Calculated properties

Task: estimate the PET-OMat-S (machine-learned potential) result for CdHgSe₂ (P3m1).
Answer: formation energy per atom -0.41 eV per atom